First-principles data

r2SCAN+U shifted to the HSE06 gap predicts that AgNi2F6 in P4_2/mnm, No. 136 has a calculated onset above band gap of 0.83 eV, an onset of direct absorption at 10 per μm of 3.21 eV, a direct absorption at 589 nm of 0.019 per μm and an efficiency of an ideal solar cell 0.5 μm thick by direct absorption of 7.6 %.

r2SCAN+U shifted to the HSE06 gap gives Tl3Cd2VF9 in P-3m1, No. 164 a calculated onset above band gap of 1.46 eV, an onset of direct absorption at 10 per μm of 5.53 eV, a direct absorption at 589 nm of 0.52 per μm and an efficiency of an ideal solar cell 0.5 μm thick by direct absorption of 10.8 %.

r2SCAN+rVV10 shifted to the HSE06 gap gives CrUSe4 in P2/m, No. 10 a calculated onset above band gap of 0.49 eV, an onset of direct absorption at 10 per μm of 2.05 eV, a direct absorption at 589 nm of 13 per μm and an efficiency of an ideal solar cell 0.5 μm thick by direct absorption of 19.6 %.

r2SCAN+rVV10 shifted to the HSE06 gap predicts that Tl3LaPu2S6 in C2/m, No. 12 has a calculated onset above band gap of 0.09 eV, an onset of direct absorption at 10 per μm of 3.82 eV, a direct absorption at 589 nm of 0.00 per μm and an efficiency of an ideal solar cell 0.5 μm thick by direct absorption of 7.3 %.

r2SCAN shifted to the HSE06 gap gives K2PaMoO6 in I4/mmm, No. 139 a calculated onset above band gap of 0.41 eV, an onset of direct absorption at 10 per μm of 2.65 eV, a direct absorption at 589 nm of 0.97 per μm and an efficiency of an ideal solar cell 0.5 μm thick by direct absorption of 16.7 %.

r2SCAN+rVV10 shifted to the HSE06 gap predicts that NaSr2Cd2Sb3 in Pnma has a calculated onset above band gap of 0.30 eV, an onset of direct absorption at 10 per μm of 1.73 eV, a direct absorption at 589 nm of 15 per μm and an efficiency of an ideal solar cell 0.5 μm thick by direct absorption of 19.3 %.

r2SCAN+rVV10 shifted to the HSE06 gap predicts that C16H15ClN2O in P-1, No. 2 has a calculated onset above band gap of 0.06 eV, an onset of direct absorption at 10 per μm of 2.82 eV, a direct absorption at 589 nm of 0.00 per μm and an efficiency of an ideal solar cell 0.5 μm thick by direct absorption of 11.6 %.

r2SCAN shifted to the HSE06 gap predicts that SrFeN3 in Cmcm, No. 63 has a calculated onset above band gap of 0.20 eV, an onset of direct absorption at 10 per μm of 2.12 eV, a direct absorption at 589 nm of 9.4 per μm and an efficiency of an ideal solar cell 0.5 μm thick by direct absorption of 25.1 %.

r2SCAN+rVV10 shifted to the HSE06 gap predicts that K2Pu2ZrSe6 in C2/m, No. 12 has a calculated onset above band gap of 0.90 eV, an onset of direct absorption at 10 per μm of 2.56 eV, a direct absorption at 589 nm of 0.051 per μm and an efficiency of an ideal solar cell 0.5 μm thick by direct absorption of 9.6 %.

r2SCAN+rVV10 shifted to the HSE06 gap predicts that KLaTeS in R3m, No. 160 has a calculated onset above band gap of 0.56 eV, an onset of direct absorption at 10 per μm of 3.02 eV, a direct absorption at 589 nm of 0.00 per μm and an efficiency of an ideal solar cell 0.5 μm thick by direct absorption of 4.5 %.

r2SCAN+U+rVV10 shifted to the HSE06 gap predicts that RbCuMnCl5 in C2/c, No. 15 has a calculated onset above band gap of 0.08 eV, an onset of direct absorption at 10 per μm of 1.33 eV, a direct absorption at 589 nm of 13 per μm and an efficiency of an ideal solar cell 0.5 μm thick by direct absorption of 30.6 %.

r2SCAN+rVV10 shifted to the HSE06 gap predicts that Y2CClF in P3m1, No. 156 has a calculated onset above band gap of 0.13 eV, an onset of direct absorption at 10 per μm of 2.24 eV, a direct absorption at 589 nm of 0.00 per μm and an efficiency of an ideal solar cell 0.5 μm thick by direct absorption of 18.1 %.

r2SCAN shifted to the HSE06 gap predicts that SrSnIrO6 in P-31c, No. 163 has a calculated onset above band gap of 0.19 eV, an onset of direct absorption at 10 per μm of 2.33 eV, a direct absorption at 589 nm of 2.6 per μm and an efficiency of an ideal solar cell 0.5 μm thick by direct absorption of 19.3 %.

r2SCAN shifted to the HSE06 gap predicts that Li2PbIrO6 in R3, No. 146 has a calculated onset above band gap of 0.17 eV, an onset of direct absorption at 10 per μm of 1.76 eV, a direct absorption at 589 nm of 37 per μm and an efficiency of an ideal solar cell 0.5 μm thick by direct absorption of 28.0 %.

r2SCAN+rVV10 shifted to the HSE06 gap gives NaYTeSe in R3m, No. 160 a calculated onset above band gap of 1.07 eV, an onset of direct absorption at 10 per μm of 3.10 eV, a direct absorption at 589 nm of 0.00 per μm and an efficiency of an ideal solar cell 0.5 μm thick by direct absorption of 2.5 %.

r2SCAN+rVV10 shifted to the HSE06 gap predicts that Nb3Br7Cl in P3m1, No. 156 has a calculated onset above band gap of 0.08 eV, an onset of direct absorption at 10 per μm of 1.51 eV, a direct absorption at 589 nm of 7.6 per μm and an efficiency of an ideal solar cell 0.5 μm thick by direct absorption of 24.2 %.